Computed values

r²SCAN+rVV10 gives the band of the symmetric Mo-F stretch of F bonded to Mo (one mode per cell) at the reacting site after the step O-H* + MoF6 → O-MoF5* + HF on hydroxylated monoclinic HfO2(-111), with 2.3 terminal OH and 2.3 bridging OH per nm² (1.3 nm² cell) (remark: such values missed their lab check in r2SCAN+rVV10; other bonds also changed, which the equation doesn't show; the product may have lower forms) an ω_harm of 701 cm⁻¹ and a harmonic vibrational frequency upon H-to-D isotopic substitution of 703 cm⁻¹.
rev-vdW-DF2 gives the surface step SiI2OC(CH3)(CHC(CH3)(O))* → I* + SiIOC(CH3)(CHC(CH3)(O))* on Sc/Si-terminated ScSi (010) (cell setting c < a < b) (remark: further bonds break past the saddle) a Si-I bond length in the transition state (breaking bond) of 3.26 Å, an abs(ν_imag) at the TS, rigid slab of 32 cm⁻¹, a net atomic Bader charges summed over the adsorbate in the transition state of -2.13 e and an E_ZPE(TS) − E_ZPE(IS) of -0.01 eV.
r²SCAN gives Ta substituting for Si at the Σ5 (310)[001] symmetric tilt grain boundary in fluorite CoSi2 (most stable site, one solute atom per 0.89 nm²) a solute-to-nearest-Co distance for the Ta solute of 2.53 Å, a solute-to-nearest-Si distance for the Ta solute of 2.54 Å, a QTAIM charge of the Ta solute of 1.23 e and a V_Vor(Ta solute) of 14.6 Å^3.
optB88-vdW//rev-vdW-DF2 gives the elementary step CH3CH(CH3)OH* → CH3CH(CH2)OH* + H* on CH3-covered Ru(0001) with 5.9 preadsorbed CH3 per nm² (simulation cell of 1.02 nm² in the surface plane) (remark: the same calculation in rev-vdW-DF2 missed its lab check on clean surfaces' barriers; any barrier to entering the layer is left out) a transition-state energy relative to the gas-phase reactant of 0.09 eV.